DFT results

| Formula | Symmetry | System | Theory | DOS near EF (about ±0.4 eV) [states/eV per atom] |
|---|---|---|---|---|
| cubic Ba2BiO6Sn | Fm-3m | neutral Sn on the Bi site (Sn_Bi), 40-atom cell | DFT (r2SCAN) | 0.089 |